Calculated properties

When trigonal CaZn$_{7}$O$_{8}$ [P3m1] is calculated with r2SCAN+rVV10, the particle flatness (Wulff model) is 1 and the weighted surface energy of the Wulff shape is 1.25 J/m^2. When tetragonal LaAg$_{2}$Bi$_{2}$ [P4/nmm] is calculated with DFT-r2SCAN, the particle flatness (Wulff model) is 1.07 and the equilibrium crystal shape (ECS) elongation is 1. When orthorhombic ordered In$_{0.5}$Ga$_{0.5}$N [Pmc2$_{1}$] is calculated with DFT-r2SCAN, the particle flatness (Wulff model) is 1.12, the weighted surface energy of the Wulff shape is 1.74 J/m^2 and the energy of formation for a particle 5 nanometres in size is -0.153 eV/atom. When orthorhombic Mg$_{2}$CdZn$_{2}$Se$_{5}$ [Imm2] is calculated with r2SCAN+rVV10, the particle flatness (Wulff model) is 1.05. When Ag2GeSeS2 [Cmc21] is calculated with r2SCAN+rVV10, the particle flatness (Wulff model) is 1.155, the relative area of the most exposed facet family in the Wulff construction is 30 % and the weighted surface energy of the Wulff shape is 0.39 J/m^2. When orthorhombic barium magnesium fluoride [Cmc2$_{1}$] is calculated with DFT-r2SCAN, the particle flatness (Wulff model) is 1.481, the relative area of the most exposed facet family in the Wulff construction is 39 % and the weighted surface energy of the Wulff shape is 0.55 J/m^2. When orthorhombic Cs$_{2}$AgVS$_{4}$ [Fddd] is calculated with r2SCAN+rVV10, the particle flatness (Wulff model) is 1.03, the relative area of the most exposed facet family in the Wulff construction is 36 %, the weighted surface energy of the Wulff shape is 0.27 J/m^2 and the energy of formation for a particle 5 nanometres in size is -1.091 eV/atom. When orthorhombic Cu$_{2}$CdSiTe$_{4}$ [Pmn2$_{1}$] is calculated with r2SCAN+rVV10, the particle flatness (Wulff model) is 1.4, the relative area of the most exposed facet family in the Wulff construction is 45 % and the weighted surface energy of the Wulff shape is 0.412 J/m^2. When 2H-aluminum nitride is calculated with DFT-r2SCAN, the particle flatness (Wulff model) is 1, the relative area of the most exposed facet family in the Wulff construction is 38 %, the weighted surface energy of the Wulff shape is 2.764 J/m^2 and the energy of formation for a particle 5 nanometres in size is -1.398 eV/atom. When rhombohedral Ni$_{3}$Se$_{8}$ [R$\bar{3}$] is calculated with r2SCAN+rVV10, the particle flatness (Wulff model) is 1.03, the weighted surface energy of the Wulff shape is 0.61 J/m^2, the energy of formation for a particle 5 nanometres in size is -0.165 eV/atom and the particle sphericity from the Wulff construction is 0.94. When trigonal ZnMnS$_{2}$ [P3m1] is calculated with r2SCAN+rVV10, the particle flatness (Wulff model) is 1, the relative area of the most exposed facet family in the Wulff construction is 31 % and the weighted surface energy of the Wulff shape is 0.78 J/m^2. We ran r2SCAN+rVV10 on monoclinic Hf$_{3}$SnO$_{8}$ [P2] and found that its particle flatness (Wulff model) is 1.106, its relative area of the most exposed facet family in the Wulff construction is 32 % and its particle sphericity from the Wulff construction is 0.93. When monoclinic Ag$_{4}$CdGe$_{2}$S$_{7}$ [Cc] is calculated with r2SCAN+rVV10, the particle flatness (Wulff model) is 1.043. We ran DFT-r2SCAN on rhombohedral CsSn$_{4}$S$_{8}$ [R$\bar{3}$m] and found that its particle flatness (Wulff model) is 1.932 and its equilibrium crystal shape (ECS) elongation is 1. When trigonal ordered HgSe$_{0.8}$S$_{0.2}$ [P3m1] is calculated with r2SCAN+rVV10, the particle flatness (Wulff model) is 1 and the weighted surface energy of the Wulff shape is 0.308 J/m^2. We ran r2SCAN+U on orthorhombic FeAlTiO$_{5}$ [Cmc2$_{1}$] and found that its particle flatness (Wulff model) is 1.033, its relative area of the most exposed facet family in the Wulff construction is 45 %, its weighted surface energy of the Wulff shape is 1.05 J/m^2 and its particle sphericity from the Wulff construction is 0.87. When monoclinic CdGa$_{6}$Te$_{10}$ [C2] is calculated with r2SCAN+rVV10, the particle flatness (Wulff model) is 1.145, the relative area of the most exposed facet family in the Wulff construction is 18 % and the weighted surface energy of the Wulff shape is 0.48 J/m^2. We ran r2SCAN+rVV10 on orthorhombic copper zinc germanium sulfide and found that its particle flatness (Wulff model) is 1.3 and its weighted surface energy of the Wulff shape is 0.576 J/m^2. When rhombohedral magnesium hafnate [R3c] is calculated with DFT-r2SCAN, the particle flatness (Wulff model) is 1 and the weighted surface energy of the Wulff shape is 1.87 J/m^2. We ran DFT-r2SCAN on monoclinic NaGdCoWO$_{6}$ [P2$_{1}$] and found that its particle flatness (Wulff model) is 1.29 and its weighted surface energy of the Wulff shape is 1.02 J/m^2. We ran r2SCAN+rVV10 on Sr2GeSe4 [Ama2] and found that its particle flatness (Wulff model) is 1.06 and its weighted surface energy of the Wulff shape is 0.52 J/m^2. When Cu2HgSiTe2Se2 [C2] is calculated with r2SCAN+rVV10, the particle flatness (Wulff model) is 1.252 and the weighted surface energy of the Wulff shape is 0.49 J/m^2. When wurtz-stannite Cu$_{2}$MgSiS$_{4}$ is calculated with r2SCAN+rVV10, the particle flatness (Wulff model) is 1.48, the relative area of the most exposed facet family in the Wulff construction is 32 %, the weighted surface energy of the Wulff shape is 0.579 J/m^2 and the energy of formation for a particle 5 nanometres in size is -0.758 eV/atom. We ran r2SCAN+U on monoclinic CuNbO$_{3}$ [C2/m] and found that its particle flatness (Wulff model) is 1.077, its relative area of the most exposed facet family in the Wulff construction is 45 %, its energy of formation for a particle 5 nanometres in size is -2.172 eV/atom and its particle sphericity from the Wulff construction is 0.88. When CuPt-ordered Ga$_{0.5}$Al$_{0.5}$As is calculated with r2SCAN+rVV10, the particle flatness (Wulff model) is 1 and the weighted surface energy of the Wulff shape is 0.93 J/m^2. When trigonal beryllium perrhenate [P$\bar{3}$m1] is calculated with DFT-r2SCAN, the particle flatness (Wulff model) is 1 and the contribution of {0001} to the surface area of the equilibrium crystal shape (ECS) is 0.0 %.